At the r2SCAN meta-GGA level, monoclinic ReCa₂NaO₆ in P2₁/c shows a me* (DOS) of 1.8 m_e, an effective density of states in the conduction band at room temperature of 5.8e+19 cm⁻³, an energy separation between the two lowest conduction bands of 0.15 eV, an effective hole mass of 21 m_e, a hole DOS effective mass of 29 m_e and an effective density of states at the valence band edge at room temperature of 4e+21 cm⁻³.
According to r2SCAN meta-GGA, rhombohedral HgPd₂Cs in R-3m has a Cs 5p PDOS per atom integrated over occupied states of 6.0, a centroid of the occupied Cs 5p PDOS (EF = 0) of -9.80 eV, a Pd 4d PDOS per atom integrated over occupied states of 9.6, a centroid of the occupied Pd 4d PDOS (EF = 0) of -2.16 eV, a Hg 5d PDOS per atom integrated over occupied states of 9.9 and a centroid of the occupied Hg 5d PDOS (EF = 0) of -7.42 eV.
At the r²SCAN+rVV10 level, monoclinic PtCuTe₄ in P2/m shows a Te 5p PDOS per atom integrated over occupied states of 4.2 and a centroid of the occupied Te 5p PDOS (EF = 0) of -3.55 eV.
According to r2SCAN meta-GGA, rhombohedral In₂Au₁₅Sr₂ in R-3m has an average net Bader charge per Sr atom of 1.51 e, an average net Bader charge per Au atom of -0.27 e and an average net Bader charge per In atom of 0.54 e.
According to r2SCAN meta-GGA, Ni2RhSb in P4/mmm has a real part of the relative permittivity at 633 nm of -7.8 and an ε″(633 nm) of 34.
At the r2SCAN meta-GGA level, orthorhombic Sr₂LiGe₃ in Fmmm shows a mean atomic volume of 25 A^3/atom.
According to r2SCAN meta-GGA, orthorhombic AlTa₃B₄ in Pmmm has a real part of the relative permittivity at 633 nm of 12 and an ε″(633 nm) of 23.
At the r²SCAN shifted to the HSE06 gap with spin–orbit coupling level, orthorhombic BiAuNa₂ in Cmcm shows a refractive index na at 589 nm of 3.35, a refractive index along the b axis at 589 nm of 3.98 and an index of refraction along c at a wavelength of 589 nm of 2.79.